{"formula": "gaseous TeHI", "case": "name: hydridoiodotellurium", "xc": "binary-encounter-Bethe (BEB) theory on Hartree-Fock orbitals with an ωB97M-V threshold", "remark": "not checked against measurements", "peak value of the total electron ionisation cross-section Q_ion [Å²]": 11.1, "electron energy at the ionization cross section maximum [eV]": 52}
{"formula": "gaseous Ta(NEt)I3", "xc": "PBE0-D3(BJ)", "r(Ta-N) between the central atom and the ligand [angstrom]": 1.733, "r(Ta-I) between the central atom and the ligand [angstrom]": 2.642, "intrinsic atomic orbital (IAO) charge of the central Ta atom [e]": 0.95, "q_Bader(Ta), central atom [e]": 2.11}
{"formula": "gas-phase dissociative ionization e⁻ + Si(NH2)(OMe) → Si(NH2) + OCH3⁺ (rearranged) + 2 e⁻", "xc": "CCSD(T)//ωB97X-D3(BJ)", "remark": "not checked against measurements", "thermochemical threshold E_th(0 K) [eV]": 11.79}
{"formula": "amorphous In-Ga-Zn oxide (In:Ga:Zn = 4:2:3)", "case": "O atom (bonded to 1 In, 1 Ga and 1 Zn; 2.55 Å from the defect) at an O vacancy holding two H (charge +2; as one H on metal and a hydroxyl; the missing O was bonded to 3 In; nearest metals In at 2.0 Å, In at 2.2 Å, In at 2.2 Å, Ga at 3.0 Å and Zn at 3.1 Å)", "xc": "r2SCAN", "remark": "not checked against measurements; a learned potential made the glass; without the cell's charged background, about 0.2 eV higher per unit of positive charge; with the core hole its sign may differ", "O 1s binding energy shift without final-state effects, relative to the O average in the defect-free film [eV]": 0.45, "O 1s binding energy shift in the initial-state approximation, relative to the same atom without the defect [eV]": 0.52}
{"formula": "amorphous In-Ga-Zn oxide (In:Ga:Zn = 1:1:4)", "case": "Ga atom (bonded to 4 O; 3.92 Å from the defect) at an O vacancy (charge 0; the missing O was bonded to 1 In, 1 Ga and 1 Zn; nearest metals Ga at 1.4 Å, In at 1.8 Å, Zn at 2.5 Å, In at 3.5 Å and In at 3.5 Å)", "xc": "r2SCAN", "remark": "such values missed their lab check; a learned potential made the glass; the sign means little, as η is near 1", "⁷¹Ga quadrupolar coupling constant C_Q [MHz]": 12.0, "asymmetry parameter of the nuclear quadrupole interaction": 0.92}
{"formula": "clean (111) surface of copper", "case": "reaction RuCpEt(CO)2 → Ru(C5H5)(CO)2* + Et* (RuCpEt(CO)2 = dicarbonyl(cyclopentadienyl)(ethyl)ruthenium), 0.88 nm² supercell", "xc": "RPBE//r²SCAN+rVV10", "remark": "r2SCAN+rVV10 missed its lab check on barriers; a lower path may exist; the saddle may be that of another motion", "activation barrier from the adsorbed state [eV]": 1.26, "apparent activation energy relative to the separated reactants [eV]": 1.73}
{"formula": "the reaction CH2CH* → CH2C* + H* on Co(0001)", "xc": "rev-vdW-DF2", "remark": "not checked against measurements", "reaction energy E_rxn, non-interacting separate adsorbates [eV]": -0.31}
{"formula": "the gas-phase ion-pair formation e⁻ + SiH3F → SiH2F⁺ + H⁻ + e⁻", "xc": "PBE0-D3(BJ)//ωB97X-D3(BJ)", "remark": "not checked against measurements", "thermochemical threshold E_th(0 K) [eV]": 11.39}
{"formula": "H₃PO₄ attack on SiF₃-OB(OH)₃⁻, a cluster representing borosilicate glass, with Si–O bond breaking in aqueous medium", "case": "associative attack at 1 molar etchant, with 3 more water molecules included explicitly", "xc": "r²SCAN-D4/SMD//B3LYP-D4", "remark": "this method missed its lab check; in ωB97M-V/SMD it lies below a neighboring minimum, so is no barrier from that side", "Gibbs free energy of the fourth transition state (2 H transfers) relative to the separated reactants at 25 °C [kJ mol⁻¹]": -6.4}
{"formula": "bixbyite In2O3", "sg": "Ia-3", "case": "La migration by the vacancy mechanism, path: the lowest for long-range travel, on In's site, paired with a vacancy of In, charge -3", "xc": "r2SCAN", "remark": "a rival form or path lies close; not checked against measurements", "ΔV_m (> 0 if the migration barrier rises under compression) [Å³]": 3.3, "rate of change of the diffusion barrier with equibiaxial tensile strain in the (001) plane, lowest value over orientations [meV/%]": -149, "strain derivative of the migration barrier for biaxial strain in the (001) plane (tensile positive), maximum over orientations [meV/%]": 69, "minimum strain derivative of the migration barrier over orientations, uniaxial stress along [110] (tensile strain positive) [meV/%]": -79, "maximum strain derivative of the migration barrier over orientations, uniaxial stress along [110] (tensile strain positive) [meV/%]": 63}
{"formula": "normal-density amorphous SiO₂ generated by bond switching", "case": "one NH3 molecule, one cell's bottleneck, 8 Si/8 O ring, center 1.9 Å from nearest undisplaced glass atom, min. contact N–Si 2.04 Å", "xc": "transition-state theory on r²SCAN+rVV10", "remark": "not checked against measurements; the glass is a bond-switching model; may hold only below about 10^1 Pa; uncertain by an order of magnitude or more; a real film may be far more permeable", "log10 P at 25 °C for that cell (dilute-gas permeability P in mol/(m·s·Pa))": -25.0}
{"formula": "gaseous NiBr2", "xc": "PBE0-D3(BJ)", "r(Ni-Br) between the central atom and the ligand [angstrom]": 2.190, "intrinsic atomic orbital (IAO) charge of the central Ni atom [e]": 1.04, "q_Bader(Ni), central atom [e]": 0.93}
{"formula": "Ir₃YB₂", "sg": "P6/mmm", "case": "r2SCAN lattice parameters and atomic positions", "xc": "HSE06", "a-axis ρ₀λ figure of merit in the constant-mean-free-path approximation [×10⁻¹⁶ Ω m²]": 25.9, "ρ₀λ product along c (constant mean free path approximation) [×10⁻¹⁶ Ω m²]": 12.2, "resistivity × mean free path (constant MFP, based on direction-averaged conductivity) [×10⁻¹⁶ Ω m²]": 18.8}
{"formula": "polar orthorhombic (Pca21) Hf₀.₅Zr₀.₅O₂ with Ga on 6.25% of the cation sites and compensating vacancies on 1.56% of the O sites", "case": "uniform cation-plane-crossing switching path through Pbcm (oxygen crosses), (001) film, ε_biax = -3%, one quasirandom Hf₁₅Zr₁₅Ga₂O₆₃ cell", "xc": "LDA", "remark": "the same calculation in r2SCAN+rVV10 missed its lab check; real films switch at far lower fields", "ideal coercive field from the steepest point of the switching energy profile, forward [MV/cm]": 14.2, "backward intrinsic coercive field (maximum-slope estimate from the switching path) [MV/cm]": 13.9}
{"formula": "O-vacancy defect near the interface of an amorphous Al₂O₃ film on amorphous InGaZnO₄", "case": "interface 1, depth 0.2 Å into a-InGaZnO₄, CN(Al) = 1, CN(Ga) = 1, CN(Zn) = 1", "xc": "HSE06", "remark": "one site in one model; one charge is only metastable; the glass itself may hold the carrier; a lower structure may be missing; this method missed its lab check", "thermodynamic transition level ε(+2/0) relative to the valence band maximum of amorphous Al₂O₃ [eV]": 2.32, "thermodynamic transition level (+2/0), energy below the conduction band minimum of amorphous Al₂O₃ [eV]": 3.12}
{"formula": "SiH₂I₂ + H → SiHI₂ + H₂ abstraction transition state in the gas phase", "case": "doublet-state reaction", "xc": "ωB97X-D3(BJ)", "magnitude of the imaginary vibrational frequency [1/cm]": 896, "Hirshfeld fragment charge (first reactant) [e]": 0.00, "integrated spin density on the atoms of reactant 1": 0.30}
{"formula": "InGaZnO₄ (amorphous, quench rate = 3 K/ps)", "case": "O atom (bonded to 2 In and 1 Ga; 3.68 Å from the defect) at an O vacancy holding one H (charge -1; as H on metal; the missing O was bonded to 1 Ga and 3 Zn; nearest metals Zn at 2.0 Å, Ga at 2.0 Å, In at 2.1 Å, Zn at 2.8 Å and Ga at 2.9 Å)", "xc": "r2SCAN", "remark": "not checked against measurements; a learned potential made the glass; metals trap two of the electrons, and in HSE06 such forms are almost never as stable as charge +1; without the cell's charged background, about 0.2 eV higher per unit of positive charge; with the core hole its sign may differ", "O 1s binding energy shift without final-state effects, relative to the O average in the defect-free film [eV]": -0.43, "O 1s binding energy shift in the initial-state approximation, relative to the same atom without the defect [eV]": -0.07}
{"formula": "gas-phase dissociative ionization e⁻ + cyclohexanone → C6H9O (SMILES O=C1[CH]CCCC1) + H⁺ + 2 e⁻", "xc": "ωB97M-V//ωB97X-D3(BJ)", "thermochemical threshold E_th(0 K) [eV]": 17.28}
{"formula": "SnH₂F⁻ + H dissociation channel of isolated SnH₃F⁻", "xc": "ωB97M-V//ωB97X-D3(BJ)", "remark": "not checked against measurements", "dissociation energy at 0 K [eV]": 1.02}
{"formula": "wurtzite zinc(II) oxide", "case": "N(O)–F(O) pair, charge 0, atom: F with 4 Zn at 2.11 to 2.32 Å, part of the defect", "xc": "HSE06 ΔSCF on r²SCAN geometries", "remark": "such values missed their lab check, which had only other elements", "F 1s core-level binding energy shift relative to substitutional F on the O site in charge state +1 [eV]": -0.53}
{"formula": "reaction Zr(Cp)* + H* → Zr* + CpH* on Si-terminated ZrSi2(021) (axes c < a < b)", "xc": "r²SCAN+rVV10//rev-vdW-DF2", "remark": "the same calculation in rev-vdW-DF2 missed its lab check; only an estimate, as no saddle converged", "ΔE‡ from the separately adsorbed reactants [eV]": 3.79}
{"formula": "(0001) plane of graphite", "case": "one impact of a neutral 56 eV Ar atom, impact along the surface normal, target point offset 0.1 Å from the center of the largest top-layer opening, initial lateral distances 1.32 and 1.36 Å to top C atoms, substrate temperature 0 K, depths referenced to the highest host atom, positive inward", "xc": "r²SCAN molecular dynamics", "remark": "the total energy wasn't well conserved; one trajectory, not a mean", "E_kin,proj(t = 37.3 fs) [eV]": 0.57, "E_kin,proj(t = 78.1 fs) [eV]": 2.10, "E_kin,proj(t = 105.5 fs) [eV]": 6.78, "E_kin,proj(t = 116.1 fs) [eV]": 7.22, "E_kin,proj(t = 127 fs) [eV]": 7.50, "E_kin,proj(t = 148.8 fs) [eV]": 7.66}
{"formula": "gas-phase dissociative electron attachment e⁻ + Al(iBu) → Al⁻ + iBu", "xc": "CCSD(T)//ωB97X-D3(BJ)", "remark": "not checked against measurements", "thermochemical threshold E_th(0 K) [eV]": 2.38}
{"formula": "wurtzite aluminium nitride", "sg": "P6₃mc", "case": "C(N) defect, ground-state configuration in each charge state", "xc": "HSE06", "remark": "not checked against measurements", "acceptor ionization energy (0/−1) [eV]": 1.68, "rate of change with pressure of E_T − E_V for the (0/-1) level [meV/GPa]": 4, "pressure derivative of the (0/-1) level depth below the conduction-band minimum [meV/GPa]": 40}